DFT results

## a-SiO2 with an OH site density of 4.1 sites/nm², FC6H4NH2 adsorbed, 1.45 nm² cell
transition-state theory on optB88-vdW//r2SCAN+rVV10 results
remark: not checked against measurements; one patch of a glass that a learned potential made; the slab has a lower form
Arrhenius Ea for molecular desorption at 250 °C: 1.25 eV
log10 k_des (k_des in s⁻¹) for desorption of the intact molecule at 150 °C: 3.5
log10 k_des (k_des in s⁻¹) for desorption of the intact molecule at 250 °C: 6.3
log10 k_des (k_des in s⁻¹) for desorption of the intact molecule at 350 °C: 8.2
log10 k_des (k_des in s⁻¹) for desorption of the intact molecule at 450 °C: 9.6

## non-crystalline Si3N4 with 4.3 surface NH2 and 4.3 surface NH per square nanometer, methoxo(methyl)bis(methylcyclopentadienyl)hafnium adsorbed, 1.16 nm² cell
transition-state theory on optB88-vdW//r2SCAN+rVV10 results
remark: not checked against measurements; one patch of a glass that a learned potential made; the slab has a lower form
Arrhenius Ea for molecular desorption at 250 °C: 1.13 eV
log10 k_des (k_des in s⁻¹) for desorption of the intact molecule at 150 °C: 6.3
log10 k_des (k_des in s⁻¹) for desorption of the intact molecule at 250 °C: 8.8
log10 k_des (k_des in s⁻¹) for desorption of the intact molecule at 350 °C: 10.6
log10 k_des (k_des in s⁻¹) for desorption of the intact molecule at 450 °C: 11.8